DFT results

With HSE06, we obtain for Mg2Sc3CrS8 in R-3m a calculated energy band gap of 2.60 eV.